First-principles data

Crystal & Space group & Functional & Formation energy [eV per atom] \\
\hline
GeSiCSn & Pmm2 & GGA-PBE & 0.4 \\
Ti$_{4}$CN$_{3}$ & C2/m & MACE-MPA-0 (machine-learned potential) & -1.6 \\